Q: What does LAK on r2SCAN geometries give for an O atom (bonded to 3 In at 2.06 to 2.10 Å) in non-crystalline In$_{2}$O$_{3}$ (undefected host, quenched structure no. 5) (remark: such values missed their lab check; a learned potential made the glass)?
A: The C_Q (e²qQ/h) of ¹⁷O is 4.76 MHz.

Q: What does r2SCAN molecular dynamics give for one impact of a neutral 5 eV O atom on restructured amorphous Si$_{3}$N$_{4}$ with fluorine and NH (normal incidence, aimed 0.1 Å from the highest Si atom, on a line passing 0.69 Å from an F 0.6 Å above the top and 0.10 Å from an Si 0.8 Å below the top, slab at 0 K) (remark: one trajectory, not a mean; a learned potential made the glass)?
A: The maximum depth d$_{max}$ of O below the topmost host atom (negative above it) is 0.10 Å, the projectile–F d$_{min}$ over the whole run is 1.50 Å, the projectile–N d$_{min}$ over the whole run is 1.24 Å and the projectile–Si d$_{min}$ over the whole run is 1.50 Å.